First-principles data

According to GGA-PBEsol, rhombohedral BiTiO3 in #160 has a formation enthalpy of -2.1 eV/atom. According to GGA-PBEsol, trigonal ZrTiNbN3 in #156 has a formation enthalpy of -1.7 eV/atom.